DFT results

- rhombohedral LaBiAl2O6 [R32]: PBE0@PBE theoretical energy gap 4.58 eV
- monoclinic GaIn2BP4 [Pm]: DFT-PBE (remark: doubtful: the gap is so narrow that the bands may be inverted) directional harmonic mean hole mass ⟨1/mh*⟩⁻¹ 0.169 m_e
- rhombohedral In3Ga2P5 [R3m], +0.75% [11-20] uniaxial strain: GFN1-xTB (tight binding) strain energy per atom 0.324 meV/atom, σ (uniaxial, tension positive) 0.606 GPa
- hexagonal Mg2Ti3O8 [P6_3mc]: r²SCAN+rVV10 electron effective mass m* 2.25 m_e
- triclinic SrV4Au3O12 [P-1]: PBE+U V/N 11.4 A^3/atom
- 2H-CuAlO2, ε_biax = -3.6% in the (0001) plane: DFT-PBE out-of-plane strain normal to (0001) 1.105 %
- cubic Cu2S [Pn-3m]: revPBE GH 1.31 GPa, Young's modulus E in the Hill approximation 3.90 GPa, elastic constant C11 57.24 GPa, elastic constant C12 55.63 GPa, elastic constant C44 1.82 GPa
- tetragonal InAgO [P4/mmm]: DFT (LDA) lowest zone-center optical phonon frequency (negative if imaginary) -86.81 cm⁻¹
- trigonal HfV2O6 [P-3m1]: MACE-MPA-0 (machine-learned potential) elastic constant C44 132.9 GPa, ν_VRH 0.356, longitudinal wave velocity of the polycrystalline aggregate 7.015 km/s, polycrystalline shear wave velocity 3.317 km/s, elastic Debye temperature θD 518.3 K
- orthorhombic InPO4 [Pnma], -1.2% [010] uniaxial strain: DFT (r2SCAN) strain energy per atom 0.952 meV/atom, σ (uniaxial, tension positive) -1.670 GPa
- monoclinic Ge4SSe2Te [Pm]: DFT (r2SCAN) theoretical smallest direct gap 0.835 eV
- tetragonal Sr2TiPbO6 [P4/mmm]: DFT-PBEsol V/N 13.5 A^3/atom
- orthorhombic Si2GeO6 [C222], ε_biax = -1.2% in the (100) plane: rigid-ion Morse (force field) V/N 14.7 A^3/atom
- γ-CuI [F-43m]: rSCAN (remark: doubtful: it includes the strain energy of another functional's geometry) energy relative to the P-3m1 phase 0.70 meV/atom
- GeSi7 [R3m], -0.75% biaxial strain in the (0001) plane: MACE-MPA-0 (machine-learned potential) V/N 20.5 A^3/atom
- rhombohedral BiFeO3 [R3c], +2.25% biaxial strain in the (0001) plane, other dimensions held: DFT-PBEsol (remark: doubtful) electron effective mass m* 5.99 m_e